AlRe5 in Cmmm; DFT-HSE06; density of states within about 0.2 eV of the Fermi energy: 0.643 states/eV per atom